Q: What does LAK on r²SCAN geometries give for an H atom (neighbours Zn at 1.68 Å (which has 3 O), Zn at 1.74 Å (4 O); nearest O at 2.38 and 2.44 Å) with the most spin in its sphere at an O vacancy holding two H (charge +1; as two H on metals; the missing O was bonded to 2 In and 2 Zn; nearest metals In at 2.0 Å, In at 2.2 Å, Zn at 2.2 Å, Zn at 2.3 Å and Ga at 3.4 Å) in a-InGaZnO₄ (low density, 5.24 g/cc) (remark: a learned potential made the glass; this form is never the stable one in HSE06)?
A: The ¹H isotropic hyperfine coupling constant is 607 MHz, the ¹H A-tensor principal value (smallest by absolute value) is 606 MHz, the intermediate-magnitude principal value of the ¹H hyperfine tensor is 607 MHz and the ¹H A-tensor principal value (largest by absolute value) is 610 MHz.

Q: What does r2SCAN meta-GGA give for an H atom (neighbours Zn at 1.73 Å (which has 4 O), Zn at 1.80 Å (4 O); nearest O at 2.47 and 2.67 Å) at interstitial H (charge 0; as H on metal; nearest metals Zn at 1.7 Å, Zn at 1.8 Å, Zn at 3.0 Å, Zn at 3.2 Å and Zn at 3.3 Å) in amorphous oxide of Ga and Zn in the atomic ratio 1:5 (remark: a learned potential made the glass; this form is never the stable one in HSE06)?
A: The ¹H isotropic hyperfine coupling constant is 581 MHz, the ¹H A-tensor principal value (smallest by absolute value) is 580 MHz, the intermediate-magnitude principal value of the ¹H hyperfine tensor is 581 MHz and the ¹H A-tensor principal value (largest by absolute value) is 583 MHz.